Crystal & Space group & Case & Theory & Result \\
\hline
Cs2GeP2 & Ibam & -2.4% biaxial strain in the (100) plane & DFT-PBEsol & energy relative to the unstrained cell 6.758 meV/atom; mean in-plane stress, positive in tension -1.386 GPa \\
C40 CrSi$_{2}$ & No. 180 & uniaxial strain ε = +4.5% along [11-20] & MACE-MPA-0 (machine-learned potential) & energy relative to the unstrained cell 21.95 meV/atom; uniaxial stress, positive in tension 12.77 GPa \\